- the product complex of the gas-phase protolysis RuOF4 + (CH3)3CNH2 → RuO((CH3)3CNH)F3 + HF, singlet: r2SCAN-D4//ωB97X-D3(BJ) (remark: not checked against measurements) 298 K enthalpy referenced to the isolated reactants -137.1 kJ mol⁻¹
- CHOH* → CH* + OH* on D0₂₃ ZrAl3(110) (Al-terminated): RPBE//rev-vdW-DF2 activation energy from the adsorbed reactant 0.35 eV
- SiO2 on Si3N4, Si atom (bonded to 3 O at 1.65 to 1.70 Å and 1 Si at 2.36 Å; 1.3 Å from the defect's centre; 1.5 Å into the amorphous SiO2 from the interface) at an O vacancy (charge -2; 0.4 Å into the amorphous SiO2 from the interface) in a stack: HSE06 (remark: one small model of the interface; the carrier is trapped on other atoms nearby) ground-state IAO charge of Si 1.36 e
- alpha-Al2O3 in R-3c, Mg on Al's site next to N on O's site, charge +1, spin 1/2, about C1 symmetry, nucleus: Al with 5 O at 1.85 to 1.97 Å and 1 N at 1.93 Å, 1.93 Å from the atom with the most spin: PBEsol on HSE06 geometries (remark: the isotropic part lacks core polarization) isotropic hyperfine parameter a for ²⁷Al -20.1 MHz, ²⁷Al dipolar hyperfine coupling b (A∥ = a_iso + 2b) 0.98 MHz
- the reaction CH3CH2I* → C2H5* + I* on Rh(111) precovered with 9.9 F per nm², 1.01 nm² cell: RPBE//rev-vdW-DF2 activation energy from the adsorbed reactant 0.70 eV, Ea,rev (from separately adsorbed products) 0.47 eV, ΔETS relative to the clean surface (gas-phase reference for both) -0.05 eV
- glassy Ta2O5, one Kr atom, at one cell's bottleneck, in a ring of 6 Ta and 6 O atoms, centred 1.66 Å from the nearest atom of the undisturbed glass, closest contact Kr to O 2.50 Å: r2SCAN on r2SCAN+rVV10 geometries (remark: not checked against measurements; a learned potential made the glass; bonds of the glass change; one of the path's saddles is unconfirmed, so the barrier may be too low) permeation energy barrier ΔE_perm (top of the easiest pathway through the glass, with the free gas as zero) 5.04 eV, Ea for diffusion (highest transition state on the easiest route through the glass vs. the most stable site) 3.51 eV
- InAl3P4 in P-43m, Zn on Al's site, an ordered alloy: HSE06 (remark: this charge state isn't settled) minimum Zn–P interatomic distance in charge state +1 2.39 Å, off-center displacement of Zn (charge state +1) 0.03 Å, minimum Zn–P interatomic distance in charge state 0 2.39 Å, off-center displacement of Zn (charge state 0) 0.01 Å, minimum Zn–P interatomic distance in charge state -1 2.39 Å, off-center displacement of Zn (charge state -1) 0.00 Å
- the reaction O2* → 2 O* on Ru(10-15) precovered with 1.2 dmpd per nm², 1.69 nm² cell, dmpd: 2,4-dimethylpentadienyl: rev-vdW-DF2 (remark: this method missed its lab check on clean surfaces' barriers; any barrier to entering the layer is left out) ETS − E(gas-phase reactant) -2.87 eV
- individual Ga atom on an uncovered RuAl(110) substrate: rev-vdW-DF2 nearest-neighbor Ru distance at the lowest-energy site 2.46 Å, height h at the preferred adsorption site, above the top atom of the clean surface 1.92 Å, QTAIM (Bader) charge at the minimum-energy site 0.20 e, magnitude of the Hirshfeld atomic spin population N↑ − N↓ of the adatom at the minimum-energy site 0.00 Bohr magnetons
- Al_Si near the interface of the SiO2-capped polar faces of Al0.25Ga0.75N, 3.8 Å deep in a-SiO2 on N-face Al0.25Ga0.75N (000-1), interface 2, 4 O neighbours: HSE06 (remark: one site in one model; this method missed its lab check; includes rebonding) optical (vertical) defect level for charge 0 → -1, referenced to the valence band edge of Al0.25Ga0.75N 1.98 eV, Franck-Condon relaxation energy in charge state -1 after the vertical transition from 0 1.55 eV, mass-weighted structural difference between the equilibrium geometries in charge states 0 and -1 6.4 amu^½ Å
- interstitial H near the Al2O3/InAs(001) interface, the InAs being In-terminated, 2.0 Å into the InAs from interface 2, the lower cation-terminated (001) face of InAs against Al2O3, bonded to 1 As at charge +1, bonded to 1 In at charge -1, Fermi level at the VBM of InAs, against H2 molecules: HSE06 (remark: one site in one model; includes a wider rearrangement of the stack; not converged with the cell's size; not checked against measurements) formation energy (q = +1) -0.62 eV
- an intermediate of the gas-phase ligand exchange Sc(CH3)2Br + Al(CH3)3 → Sc(CH3)3 + Al(CH3)2Br, singlet, with both the old and the new bonds: ωB97X-D3(BJ) distance between the Sc and Br atoms whose bond is broken in the reaction 2.58 Å, Mayer bond order of the reaction's scissile Sc–Br bond 0.63, distance between the Al and C atoms whose bond is broken in the reaction 2.08 Å, Mayer bond order of the reaction's scissile Al–C bond 0.68, Sc–C separation for the bond created by the reaction 2.29 Å, MBO(Sc–C) for the bond formed during the reaction 0.52
- AlSc in Pm-3m, osmium diffusion by exchange with a vacancy, substitutional on the Al site, paired with V_Al: RPBE on r2SCAN geometries (remark: not checked against measurements; activation energies built on it missed their lab check) activation energy for migration in three dimensions 2.65 eV, energy of the highest solute–vacancy exchange transition state above the lowest-energy solute–vacancy pair 2.65 eV
- OH-terminated α-cristobalite SiO2(101) with 4.9 OH nm⁻² as single silanols, reaction O-H* + GeH4 → O-GeH3* + H2 (first ligand exchange), computational cell spanning 1.63 nm^2: r2SCAN+rVV10 hydrogen-hydrogen distance at the transition state for the bond the reaction forms 1.16 Å, saddle-point distance R(Ge···O) of the bond formed in the reaction 2.04 Å, TS bond length of the scissile O-H bond 1.10 Å, TS bond length of the scissile Ge-H bond 1.95 Å, lower limit of the transition-state imaginary vibrational frequency 1044 cm^-1
- diamond-cubic Ge in Fd-3m, C on Ge's site next to N on Ge's site, at the measured lattice, charge 0, spin 1/2, about C3v symmetry, nucleus: Ge with 4 Ge at 2.45 Å, 7.51 Å from the atom with the most spin, mean of 3 alike: PBEsol on HSE06 geometries net unpaired spin inside the atomic Voronoi polyhedron 0.008 electrons
- gaseous TeMe(NEt2)⁻, doublet, in loosely held pieces, anion of: (diethylamido)(methyl)tellurium: ωB97X-D3(BJ) Hirshfeld partial charge on tellurium -0.62 e, integrated spin density on the Te atom (Hirshfeld partitioning) 0.03
- hexagonal La2O3, germanium dopant on a lanthanum site (Ge_La), overall spin moment 1 μB when the defect charge is 0, 0 μB when it is -1, metastable arrangement when it is -1: r2SCAN + one-dimensional multiphonon theory with HSE06 coupling (remark: one charge is never the lowest (negative U); from an extrapolated curve; depends on where the coupling is taken; such values missed their lab check badly, and real capture can be far faster) electron-capture cross section of the 0 charge state at room temperature, direct multiphonon process 1.9e-16 cm²
- ordered Ga0.125Al0.875N in Cm, rhenium dopant on a gallium site (Re_Ga), atomically ordered alloy: DD-RSH-CAM minimum Re–N interatomic distance in charge state +1 1.92 Å, off-center displacement of Re (charge state +1) 0.25 Å, minimum Re–N interatomic distance in charge state 0 1.99 Å, off-center displacement of Re (charge state 0) 0.38 Å, minimum Re–N interatomic distance in charge state -1 2.10 Å, off-center displacement of Re (charge state -1) 0.12 Å
- Ru in place of Al at the Σ = 7 (321) symmetric tilt grain boundary (tilt axis [-111]) in CsCl-type NiAl, solute swapped for an Al atom 0.5 Å from the plane of the boundary, one per 0.92 nm² of boundary area: r2SCAN (remark: not checked against measurements) segregation energy from substitutional solution in the NiAl bulk (negative when the solute is bound) -0.56 eV
- amorphous Ga-Zn-O with Ga:Zn = 1:5, O atom (neighbours Ga at 1.89 Å (which has 4 O), Zn at 1.89 Å (3 O), Zn at 2.01 Å (4 O), Zn at 2.06 Å (4 O)), pristine, quenched model 2, 1 eV broadening, energies calibrated against the measured ZnO peak: LAK with a full core hole on r2SCAN geometries (remark: such values missed their lab check; a learned potential made the glass) O K-edge onset energy (σ = 0.25 Mb) 532.38 eV, centre of gravity of the oxygen K-edge X-ray absorption spectrum over 528–548 eV 538.88 eV, O K-edge XANES peak energy (peak 1 of 3) 534.2 eV, O K-edge NEXAFS peak energy (2nd peak out of 3) 537.8 eV, O K-edge photoabsorption peak location (no. 3 of 3) 543.1 eV
- amorphous Ga-Zn oxide (Ga:Zn = 5:1), O atom (bonded to 2 Ga and 1 Zn; 3.74 Å from the defect) at interstitial H (charge -1; as a hydroxyl; nearest metals Ga at 2.2 Å, Zn at 2.5 Å, Ga at 2.5 Å, Ga at 2.7 Å and Ga at 3.1 Å): r2SCAN (remark: not checked against measurements; a learned potential made the glass; metals trap two of the electrons; includes a lasting rearrangement of the glass; without the cell's charged background, about 0.2 eV higher per unit of positive charge; with the core hole its sign may differ) O 1s BE shift (initial state only) vs. mean O BE of the defect-free film -0.13 eV, change in the atom's initial-state O 1s binding energy on introducing the defect -0.12 eV
- amorphous Ga-Zn-O with Ga:Zn = 1:1, O atom (bonded to 1 Ga and 2 Zn; 2.68 Å from the defect) at interstitial H (charge -1; as H on metal; nearest metals Zn at 1.6 Å, Zn at 1.8 Å, Ga at 2.8 Å, Zn at 2.9 Å and Zn at 2.9 Å): HSE06 on r2SCAN geometries (remark: such values missed their lab check; a learned potential made the glass; usually not the lowest form at this charge) ¹⁷O quadrupolar coupling constant C_Q 3.42 MHz
- rutile (TiO2), silver dopant on a titanium site (Ag_Ti), charge 0, spin 1/2, about D2h symmetry, nucleus: Ti with 6 O at 1.92 to 2.02 Å, 2.97 Å from the atom with the most spin, mean of 2 alike: r2SCAN on HSE06 geometries (remark: this charge is never the stable one) net unpaired spin inside the atomic Voronoi polyhedron 0.010 electrons
- SiMe4 adsorbed on bare bixbyite Y2O3(111), intact molecule, surface coverage 0.52 nm^-2: ωB97M-V//r2SCAN+rVV10 (remark: not checked against measurements) adsorption energy, negative when adsorption is favourable -0.84 eV
- a single Nb adatom on Au(111): transition-state theory on PBEsol with r2SCAN+rVV10's prefactor (remark: the same calculation in r2SCAN+rVV10 missed its lab check on barriers; the adatom is metastable, as it's lower once it enters or rearranges the surface; only a scale, as the barrier is under 3 kT) per-path rate constant for hopping in the lowest-barrier direction at 25 °C 3.8e+11 s⁻¹, per-path rate constant for hopping in the lowest-barrier direction at 100 °C 5.9e+11 s⁻¹, per-path rate constant for hopping in the lowest-barrier direction at 250 °C 9.7e+11 s⁻¹, per-path rate constant for hopping in the lowest-barrier direction at 400 °C 1.3e+12 s⁻¹
- Ni2Al3 in P-3m1, Bi on Ni's site: r2SCAN (remark: not checked against measurements) heat of solution of bismuth (references: bulk Bi and bulk Ni) 4.76 eV
- Ga on Si's site near the interface of amorphous SiO2 on amorphous InGaZnO4, 5.7 Å into the amorphous SiO2 from interface 2, at a site bonded to 4 O: r2SCAN (remark: one site in one model; a metastable level in HSE06; involves a charge at which the stack's own anions bond to each other; the same calculation in HSE06 missed its lab check) thermodynamic charge-state transition energy (+1/0) measured from the valence band top of amorphous InGaZnO4 0.32 eV
- the aqueous cleavage of the W-O bond of WO2(OH)-OWO2OH (a cluster model of WO3) by water, 3 further explicit waters, in pure water, hydrolysis: LC-ωPBE-D3(BJ)/SMD//B3LYP-D4 (remark: this method missed its lab check; the metal has fewer neighbors than in many solids, so may react far more easily than its film; the metal may hold too few waters; ωB97M-V's barriers on metals are below measured ones; forms with a further bridge, which can be much lower, were left out) maximum Gibbs energy rise from the reactants or any minimum to a later transition state at 25 °C 36.9 kJ mol⁻¹, per-bond log10 TST rate (rate in s⁻¹) in water alone at T = 25 °C 6.3
- isolated F adatom on Mo(100): transition-state theory on PBEsol (remark: the same calculation in r2SCAN+rVV10 missed its lab check on barriers; a lower route may have been missed) per-path rate constant for hopping in the lowest-barrier direction at 25 °C 1.9e+09 s⁻¹, per-path rate constant for hopping in the lowest-barrier direction at 100 °C 1e+10 s⁻¹, per-path rate constant for hopping in the lowest-barrier direction at 250 °C 6.5e+10 s⁻¹, per-path rate constant for hopping in the lowest-barrier direction at 400 °C 1.9e+11 s⁻¹
- tetragonal (P42/nmc) Hf0.25Zr0.75O2 with Gd on 6.25% of the cation sites and compensating vacancies on 1.56% of the O sites, stress-free, one quasi-random Zr23Hf7Gd2O63 cell: HSE06 on r2SCAN+rVV10 geometries (remark: the same calculation in r2SCAN+rVV10 missed its lab check) energy difference from the polar Pca2_1 phase, E − E(Pca2_1) 10.7 meV per formula unit
- BaTiO3 (perovskite), (001) film clamped to the lattice of LaNiO3, space group P4mm, pseudocubic axes a ≤ b, single domain at 0 K and fixed strain: r2SCAN+rVV10 with PBEsol's Born charges and ε∞ (remark: this method missed its lab check; the cell is polar, so this may be a frozen ferroelectric's response) relative permittivity normal to the film between −1 and +1 MV/cm 16.2, P(1 MV/cm) − P(0) along the film normal 1.34 μC cm⁻², electrostatic energy density stored at 1 MV/cm along the film normal 0.67 J/cm³
- amorphous In-Ga oxide (In:Ga = 3:1), In atom (bonded to 6 O; 3.86 Å from the defect) at interstitial H (charge -1; as H on metal; nearest metals In at 1.8 Å, In at 2.0 Å, Ga at 2.9 Å, In at 3.1 Å and In at 3.3 Å): HSE06 on r2SCAN geometries (remark: such values missed their lab check, which had only other elements; a learned potential made the glass; usually not the lowest form at this charge) ¹¹⁵In NMR quadrupolar coupling parameter C_Q -150 MHz